DFT results

Q: What does optB88-vdW//rev-vdW-DF2 give for cyclo[C(C(C)(CH3))CHCHC(CO)CHCH]* + O* → cyclo[C(C(C)(CH2))CHCHC(CO)CHCH]* + OH* on Ru(10-11) (remark: the same calculation in rev-vdW-DF2 missed its lab check)?
A: The Ea relative to separately adsorbed reactants is 1.27 eV.

Task: estimate the optB88-vdW//rev-vdW-DF2 result for Al(CH3)2* + MoF6* → Al(CH3)2F* + MoF5* on Mo(110) (remark: the same calculation in rev-vdW-DF2 missed its lab check; an adsorbed state has a lower form, perhaps behind a barrier; only an estimate, as no saddle converged; the top lies below the separated reactants or products).
Answer: Ea relative to separately adsorbed reactants -0.45 eV